Calculated properties

| crystal | symmetry | method | electron polaron hopping barrier [eV] |
|---|---|---|---|
| BaSrTi2O6 | C2/c, no. 15 | DFT-r2SCAN | 0.23 |